gaseous Co(iPr-dad)2, iPr-dad: 1,4-diisopropyl-1,4-diazabutadiene | PBE0-D3(BJ) | shortest Co–N(ligand) distance from the central Co 1.976 angstrom | longest center-to-ligand Co-N distance 1.982 angstrom | IAO partial charge of the central Co atom 1.17 e | Bader atomic charge at the Co centre 1.18 e